{"formula": "clean (0001) surface of cobalt", "case": "tetrakis(dimethylamido)hafnium adsorbed on a full inhibitor layer of butylphosphonic acid (bound by BuPO3H2 → PC4H10O3* + ½ H2; 5.4 per nm²), less one molecule per cell,, 1.47 nm² surface unit cell, gas-phase pressure of 10 Pa", "xc": "transition-state theory on optB88-vdW//r2SCAN+rVV10", "remark": "not checked against measurements; with estimated vibrations", "lg θeq for molecular adsorption at 250 °C, with no reactions considered": -6.8}
{"formula": "clean (110) surface of molybdenum", "case": "tris(tert-butoxy)(hydroxy)silane adsorbed on a full inhibitor layer of aniline (bound by aniline → C6H6N* + ½ H2; 2.6 per nm²), less one molecule per cell,, 1.54 nm² surface unit cell, gas-phase pressure of 10 Pa", "xc": "transition-state theory on rev-vdW-DF2//r2SCAN+rVV10", "remark": "not checked against measurements; with estimated vibrations", "lg θeq for molecular adsorption at 250 °C, with no reactions considered": -4.7}
{"formula": "bare TiN(100)", "case": "Mo(CO)6 adsorbed on a full inhibitor layer of ethanol (bound by EtOH → C2H5O* + ½ H2; 6.7 per nm²), 1.78 nm² cell, gas at 10 Pa", "xc": "transition-state theory on rev-vdW-DF2//r2SCAN+rVV10", "remark": "not checked against measurements; its electronic state is in doubt; with estimated vibrations", "lg θeq for molecular adsorption at 250 °C, with no reactions considered": -10.7}
{"formula": "amorphous SiO2 with 4.1 OH per nm²", "case": "RuO4 adsorbed on a full inhibitor layer of (dimethylamino)dimethyl(octyl)silane (bound by SiMe2(nOct)(NMe2) + H* → SiC10H23* + C2H7N; 2.8 per nm²), 1.45 nm² cell, gas at 10 Pa", "xc": "transition-state theory on optB88-vdW//r2SCAN+rVV10", "remark": "not checked against measurements; one patch of a glass that a learned potential made; the slab has a lower form; with estimated vibrations", "lg θeq for molecular adsorption at 250 °C, with no reactions considered": -5.7}
{"formula": "native oxide of molybdenum, modeled as amorphous MoO₃ with 4.1 OH per nm²", "case": "tetrakis(dimethylamido)hafnium adsorbed on a full inhibitor layer of butylphosphonic acid (bound by BuPO3H2 + OH* → PC4H10O3* + H2O; 3.4 per nm²), less one molecule per cell,, 1.46 nm² surface unit cell, gas-phase pressure of 10 Pa", "xc": "transition-state theory on r2SCAN+rVV10", "remark": "not checked against measurements; may be too low, as electrons probably enter the slab's coarsely sampled conduction band; one patch of a glass that a learned potential made; the reference layer relaxed to a lower form; with estimated vibrations", "lg θeq for molecular adsorption at 250 °C, with no reactions considered": 0.0}
{"formula": "clean (0001) surface of ruthenium", "case": "tricarbonyl(trimethylenemethane)ruthenium adsorbed on a full inhibitor layer of phenylphosphonic acid (bound by PhPO3H2 → PC6H6O3* + ½ H2; 1.9 per nm²), 1.57 nm² surface unit cell, gas-phase pressure of 10 Pa", "xc": "transition-state theory on rev-vdW-DF2//r2SCAN+rVV10", "remark": "not checked against measurements; with estimated vibrations", "lg θeq for molecular adsorption at 250 °C, with no reactions considered": -9.2}
{"formula": "clean (110) surface of tungsten", "case": "MoCl5 adsorbed on a full inhibitor layer of 1-octanethiol (bound by OctSH → C8H17S* + ½ H2; 6.1 per nm²), 1.48 nm² surface unit cell, gas-phase pressure of 10 Pa", "xc": "transition-state theory on r2SCAN+rVV10", "remark": "not checked against measurements; the adsorbed precursor is ionized, so this holds only at about one per cell; with estimated vibrations", "lg θeq for molecular adsorption at 400 °C, with no reactions considered": -6.9}
{"formula": "a-HfO₂ slab with 6.7 surface OH per nm²", "case": "H2O adsorbed on a full inhibitor layer of pivalic acid (bound by tBuCOOH + OH* → C5H9O2* + H2O; 3.3 per nm²), 1.19 nm² surface unit cell, gas-phase pressure of 10 Pa", "xc": "transition-state theory on HSE06-D3(BJ)//r2SCAN+rVV10", "remark": "r2SCAN+rVV10 missed its lab check on layers' densities and losses; includes a rearrangement of the surface; one patch of a glass that a learned potential made", "lg θeq for molecular adsorption at 250 °C, with no reactions considered": -4.7}